First-principles data

In4Al3P2As5 (P1), S(As) defect (site 2 of 5), 1-in-10 replacement | PET-MAD-S 1.6 (machine-learned potential) | energy of substitution -0.59 eV